DFT results

r²SCAN predicts that an In atom (bonded to 6 O; 3.53 Å from the defect) at an O vacancy holding one H (charge -1; as H on metal; the missing O was bonded to 1 In and 2 Ga; nearest metals Ga at 1.5 Å, Ga at 1.7 Å, In at 2.7 Å, Zn at 3.1 Å and In at 3.5 Å) in amorphous In-Ga-Zn oxide (In:Ga:Zn = 1:3:2) (remark: such values missed their lab check, which had only other elements; a learned potential made the glass; metals trap two of the electrons, and in HSE06 such forms are almost never as stable as charge +1) has a quadrupole coupling C_Q of ¹¹⁵In of 99 MHz and a field-gradient asymmetry η of 0.17. LAK on r2SCAN geometries gives an In atom (bonded to 6 O at 2.10 to 2.56 Å) in In-Ga-O in the amorphous phase (In:Ga at. ratio 2:1) (defect-free, quenched sample 2) (remark: such values missed their lab check, which had only other elements; a learned potential made the glass) a quadrupole coupling C_Q of ¹¹⁵In of 103 MHz. LAK on r2SCAN geometries predicts that an In atom (bonded to 6 O; 2.84 Å from the defect) at interstitial H (charge -1; as a hydroxyl; nearest metals Ga at 2.4 Å, Zn at 2.6 Å, Zn at 2.6 Å, In at 2.8 Å and Ga at 2.9 Å) in amorphous phase of In-Ga-Zn-O with 2:2:1 cation stoichiometry (remark: such values missed their lab check, which had only other elements; a learned potential made the glass; it may ionize in a larger cell; metals trap two of the electrons, and in HSE06 such forms are almost never as stable as charge +1) has a quadrupole coupling C_Q of ¹¹⁵In of -115 MHz. r²SCAN gives an In atom (bonded to 5 O; to 6 O without the defect; 2.62 Å from the defect) at interstitial H (charge +1; as a hydroxyl; nearest metals Ga at 2.5 Å, In at 2.6 Å, In at 2.7 Å, In at 2.9 Å and Ga at 2.9 Å) in amorphous InGaZnO4 (remark: such values missed their lab check, which had only other elements; a learned potential made the glass; includes a lasting rearrangement of the glass) a quadrupole coupling C_Q of ¹¹⁵In of 344 MHz and a field-gradient asymmetry η of 0.58.